Compound  System  Theory  Remark  Energy as two hydroxyls less that as the whole molecule [eV]
H2O impurity (one molecule, intact or as two OH) in amorphous InGaZnO4 from a 3 K/ps quench  at a site beside a void where it rests at charge 0 as two hydroxyls, with O bonded to In at 2.20 Å, In at 2.29 Å, In at 2.44 Å, and O bonded to Ga at 1.91 Å, Zn at 1.98 Å  DD-PBE0  a learned potential made the glass; not checked against measurements, and a related check on crystals missed; one site in one model  -0.52